Calculated properties

transition-state theory on optB88-vdW//r2SCAN+rVV10 gives the reaction [C2H3O2]* + Mo(NtBu)2(NMe2)2 → NMe2* + [C2H3O2]Mo(NtBu)2(NMe2) (Mo(NtBu)2(NMe2)2 = bis(tert-butylimido)bis(dimethylamido)molybdenum) at a full inhibitor layer of acetic acid (bound by AcOH + OH* → C2H3O2* + H2O; 3.4 per nm²) on amorphous SiO₂ surface with an OH density of 4.1 nm⁻² (10 Pa gas pressure, 1.45 nm² cell) (remark: not checked against measurements; from a constrained structure, not a true saddle; one patch of a glass that a learned potential made; the slab has a lower form; with estimated vibrations) a log10 of the forward rate constant from the adsorbed state (s⁻¹) at 250 °C of -0.4. r2SCAN ΔSCF on r2SCAN+rVV10 geometries gives an O atom (in Cl3OW; bonded to W, and to Ru of the surface) of reacted WOCl4 (split into Cl3OW (on Ru) and Cl (on Ru)) on bare Ru(0001) slab (0.99 nm⁻² coverage) (remark: its lab check passed, but had no case like this; other products may be lower) an O 1s binding energy (referenced to the Fermi level, calibrated to one measured line) of 530.26 eV. GGA-PBEsol predicts that tetragonal (P42/nmc) Hf0.5Zr0.5O2 with Y on 12.5% of the cation sites and compensating vacancies on 3.12% of the O sites (clamped to the polar phase's (001) plane at -2% biaxial strain, in its own lowest orientation, one quasi-random Hf14Zr14Y4O62 cell) (remark: the same calculation in r2SCAN+rVV10 missed its lab check; the tetragonal cell is distorted, and is tetragonal only on average) has an orientationally averaged static dielectric constant, clamped cell of 32.4, an out-of-plane static dielectric constant at fixed strain, with the fourfold axis along the film normal of 25.1, a smallest principal component of the clamped static dielectric tensor of 25.0, an intermediate principal static dielectric constant at constant strain of 34.5 and a highest principal component of the static clamped-strain permittivity of 37.6. rev-vdW-DF2 gives gaseous Nb4Cl16F4 (from the crystal with space group P-1, 1 formula unit per primitive cell) a total dipole moment of 0.00 D, a mean Nb–Cl bond distance of 2.293 Å and a mean Nb–F bond distance of 2.094 Å. HSE06 on r2SCAN geometries predicts that an O atom (of a hydroxyl; neighbours Zn at 1.97 Å (which has 4 O), Zn at 2.05 Å (4 O), In at 2.31 Å (5 O); H at 0.986 Å; 0.99 Å from the defect) at interstitial H (charge -1; as a hydroxyl; nearest metals Zn at 2.4 Å, Zn at 2.4 Å, Zn at 2.5 Å, Ga at 2.8 Å and In at 3.0 Å) in amorphous In-Ga-Zn oxide (In:Ga:Zn = 1:1:2) (remark: such values missed their lab check; a learned potential made the glass; it may ionize in a larger cell; metals trap two of the electrons, and in HSE06 such forms are almost never as stable as charge +1) has an oxygen-17 quadrupolar coupling C_Q of -5.45 MHz and an asymmetry parameter of the nuclear quadrupole interaction of 0.43. r2SCAN+rVV10 gives the etch step (*Si)2(*SiH)SiH + HF(g) + H2O(g) → (*Si)2SiHF + *SiH2 + H2O(g) (HF breaking the Si-Si dimer bond, with H2O as the proton's relay) on Si(100)-(2×1):H with one H on each dimer atom (A = 1.18 nm² per surface cell) a r(Si-F) at the TS, bond formed of 1.69 Å, a r(O-H) at the TS, bond formed of 1.02 Å, a r(Si-H) at the TS, bond formed of 2.15 Å, a F-H separation at the saddle point (bond broken in the reaction) of 1.48 Å, an O-H separation at the saddle point (bond broken in the reaction) of 1.04 Å and a Si···Si separation in the transition state, a bond that is broken of 3.37 Å. r2SCAN+rVV10//rev-vdW-DF2 predicts that the reaction CH3CNCH3* → CH3CNCH2* + H* on Al/Rh-terminated RhAl(110) (remark: the same calculation in rev-vdW-DF2 missed its lab check) has an activation energy from the adsorbed reactant of 1.33 eV. HSE06 on r2SCAN geometries gives a Ga atom (bonded to 6 O; 2.61 Å from the defect) at interstitial H (charge -1; as a hydroxyl; nearest metals In at 2.6 Å, Ga at 2.6 Å, Ga at 2.8 Å, In at 2.8 Å and In at 3.1 Å) in In-Ga-Zn oxide (amorphous, 10:1:1 metal atomic ratio) (remark: such values missed their lab check; a learned potential made the glass; it may ionize in a larger cell; metals trap two of the electrons, and in HSE06 such forms are almost never as stable as charge +1; includes a lasting rearrangement of the glass; the sign means little, as η is near 1) a gallium-71 quadrupolar coupling C_Q of -11.0 MHz. r2SCAN meta-GGA gives an extra Si atom in amorphous WN (relaxed from the largest voids, mean over sites) (remark: a learned potential made the glass) a net Bader charge on Si at the saddle point of the lowest-barrier jump of 1.25 e, a volume of the Bader basin of Si at the easiest hop's saddle of 10.8 Å³, a magnetic moment of Si at the saddle point of the lowest-barrier hop of 0.0 Bohr magnetons and a d_min(Si–X), X = any atom, at the lowest-energy-barrier saddle point of 1.82 Å. HSE06 ΔSCF on r2SCAN+rVV10 geometries gives a C atom (in C2H3O; bonded to 3 H and C) of reacted acetic acid (split into C2H3O (on Hf and O) and OH (on Hf)) on bare (001) surface of monoclinic HfO₂ (0.95 nm⁻² coverage) (remark: not checked against measurements; the surface is metastable, as it has a lower form; other products may be lower) a C 1s BE shift (reference: C attached to C and 3 H in AcOH vapor) of -0.43 eV. r2SCAN meta-GGA predicts that tetragonal P42/nmc HfO₂ with La substituting 6.25% of the cation sites and charge-compensating vacancies on 1.56% of the O sites (polar-phase (111) in-plane lattice, ε_∥ = +2%, this phase in its lowest-energy epitaxial orientation, single quasirandom Hf₃₀La₂O₆₃ supercell) (remark: not checked against measurements; the tetragonal cell is distorted, and is tetragonal only on average) has an average high-frequency dielectric constant ε_∞ of 4.64. r2SCAN meta-GGA gives a Zn atom (bonded to 3 O; to 4 O without the defect; 3.30 Å from the defect) at interstitial H (charge -1; as H on metal; nearest metals Ga at 1.7 Å, Zn at 1.8 Å, Zn at 2.1 Å, Zn at 3.3 Å and Ga at 3.7 Å) in low-density a-InGaZnO₄ (ρ = 5.53 g/cm³) (remark: such values missed their lab check; a learned potential made the glass; usually not the lowest form at this charge; includes a lasting rearrangement of the glass) a zinc-67 quadrupolar coupling C_Q of 51.1 MHz and an asymmetry parameter of the nuclear quadrupole interaction of 0.12. rev-vdW-DF2//r2SCAN+rVV10 predicts that the reaction Br(g) → Br(surface) on Br adsorbed on clean Ge(100)-p(2×2) with tilted dimers, 1.6 atoms/nm² (A = 1.28 nm² per surface cell) (remark: r2SCAN+rVV10 missed its lab check on metals) has a mean reaction energy between zero coverage and this coverage of -3.02 eV. r2SCAN meta-GGA gives wurtzite ZnO doped with 16.7% Mg on the cation sites ((0001) film, ε_xx = ε_yy = +1%, single SQS cell (Zn₄₀Mg₈O₄₈), lowest unconstrained switching pathway found, 48 f.u. switched) (remark: not checked against measurements) a transition-state energy for polarization switching, relative to the initial polar state of 55.5 meV per formula unit. harmonic transition-state theory on optB88-vdW//rev-vdW-DF2 predicts that the loss of one H atom from adsorbed CH₃CHCH to the N/Ti-terminated TiN(100) surface, leaving CH₃CCH* and H* (remark: the same calculation in rev-vdW-DF2 missed its lab check on barriers) has a log10 of the forward rate constant in s⁻¹ at 200 °C of -4.3, a log10 of the forward rate constant in s⁻¹ at 300 °C of -1.3, a log10 of the forward rate constant in s⁻¹ at 400 °C of 0.7 and a lg(k_rev/s⁻¹) at 300 °C, site-normalised, unit coverages of 10.2. HSE06 on r2SCAN geometries predicts that an O atom (bonded to 2 In and 2 Zn at 1.94 to 2.22 Å) in In-Ga-Zn oxide (amorphous, 5:1:3 metal atomic ratio) (melt-quench model no. 2, without defects) (remark: such values missed their lab check; a learned potential made the glass) has an oxygen-17 quadrupolar coupling C_Q of 3.18 MHz.